Simulation summary

rhombohedral AsBInSb (R3m), under 3 GPa pressure by GGA-PBEsol => electronic DOS in a window of about ±0.2 eV centered on the Fermi energy 0.331 states/eV per atom, average electron speed at the Fermi level 9.339 10⁵ m/s
Li2BiNbO6 (R-3) by GGA-PBE => cell length a 5.266 Å, c-axis lattice parameter 14.46 Å, crystal density 5.905 g/cm³, mean distance to the closest neighbouring atom 1.988 Å, d$_{min}$(Bi–first shell) 2.136 Å, largest Bi–ligand distance in the first coordination shell 2.136 Å
hexagonal Fe$_{3}$GeMn$_{3}$Sn (P$\bar{6}$m2) by GGA-PBEsol => cell length a 5.235 Å, c-axis lattice parameter 4.150 Å, crystal density 8.830 g/cm³, mean distance to the closest neighbouring atom 2.486 Å, d$_{min}$(Ge–first shell) 2.607 Å, largest Ge–ligand distance in the first coordination shell 2.621 Å
SnHfO4 (Cmmm) by GGA-PBEsol => lowest zone-centre optic mode frequency (negative when imaginary) 119.2 1/cm, direction-averaged optical dielectric constant 4.523, n$_{avg}$ (long-wavelength limit, mean over directions) 2.127
tetragonal hafnium zirconate (I$\bar{4}$m2) by GGA-PBE => static ε$_{r}$ 15; vs measured: Hf0.5Zr0.5O2 (alloy, mixed orthorhombic/tetragonal): static permittivity = 36 (298 K, 10 nm ALD film, oxygen-rich (10 s ozone dose), 1 kHz, zero bias, small-signal capacitance)
C15 Laves phase BaPd2 (Fd-3m) by GGA-PBE (remark: doubtful) => electronic DOS in a window of about ±0.2 eV centered on the Fermi energy 0.235 states/eV per atom
tetragonal Ba$_{2}$O$_{6}$PbTi (P4/mmm), under 8 GPa pressure by HSEsol => calculated smallest valence-to-conduction band gap at the same k-point 2.052 eV
tetragonal Cu$_{2}$MgSnTe$_{4}$ (I$\bar{4}$) by PBE+D2 => calculated energy band gap 0.0 eV
monoclinic InN$_{8}$ScY$_{6}$ (C2/m) by GGA-PBEsol => electron effective mass m* 0.26 m₀
Ru3ZnN (Pm-3m) by r²SCAN => electronic DOS in a window of about ±0.2 eV centered on the Fermi energy 0.819 states/eV per atom
rhombohedral MgO$_{8}$Rh$_{4}$ (R3m) by r²SCAN => calculated energy band gap 0.0 eV
Mg2Cd2TeSe3 (R3m) by GGA-PBEsol => hole effective mass m$_{h}$* harmonically averaged over directions 0.376 m₀, shear modulus (VRH average) 14.35 GPa, VRH Young's modulus 39.00 GPa, single-crystal elastic constant C11 69.98 GPa, single-crystal elastic constant C12 36.24 GPa
antifluorite dirubidium sulfide, (001) plane strained biaxially by -1% by MACE-MPA-0 (machine-learned potential) => energy relative to the unstrained structure 0.918 meV/atom, average of the two in-plane principal stresses (tension taken as positive) -0.375 GPa
NaLiCo2O4 (Pmm2), -1.6% uniaxial strain along [001] by GGA-PBEsol (remark: doubtful) => electronic DOS in a window of about ±0.2 eV centered on the Fermi energy 0.405 states/eV per atom
monoclinic B$_{3}$Ga$_{2}$N$_{3}$Sb$_{2}$ (Cm) by PET-MAD-S 1.6 (machine-learned potential) => cell volume per atom 14 A^3/atom
monoclinic boron orthophosphate (P2$_{1}$), under 15 GPa pressure by PBE0 => calculated smallest valence-to-conduction band gap at the same k-point 10.19 eV
tetragonal Ba$_{2}$BiO$_{6}$Ta (P4/mmm) by r²SCAN => cell volume per atom 16 A^3/atom
beta-brass (CuZn) (Pm$\bar{3}$m) by WC => bulk modulus K 136 GPa; vs measured: bulk modulus = 116.1 GPa (298 K, adiabatic, from single-crystal elastic constants, ultrasonic)
vacancy-ordered double perovskite caesium hexachloroplumbate(IV) by GGA-PBE => electron effective mass m* 0.63 m₀
tetragonal AsGe$_{2}$N$_{4}$Tl (I$\bar{4}$), under 2 GPa pressure by MACE-MPA-0 (machine-learned potential) => cell volume per atom 14 A^3/atom
TaW3 (Cmmm) by DFT-LDA => calculated energy band gap 0.0 eV
rhombohedral tetratantalum hafnium pentacarbide (R$\bar{3}$m) by GGA-PBEsol => electronic DOS in a window of about ±0.2 eV centered on the Fermi energy 0.273 states/eV per atom
tetragonal AlCuMnZn (P4mm), under 4 GPa pressure by DFT-LDA => calculated energy band gap 0.0 eV
rhombohedral InAlBi2 (R3m), constrained to the InAlSb2 lattice by GGA-PBEsol => mean distance to the closest neighbouring atom 2.708 Å, mean bond length between the Bi site and its 4 nearest neighbours 2.748 Å